crystal & symmetry & method & density of states within about 0.2 eV of the Fermi level [states/eV per atom] \\
\hline
Hf$_4$InGaN$_2$ & P$\bar{6}$m2, #187 & SCAN & 0.293 \\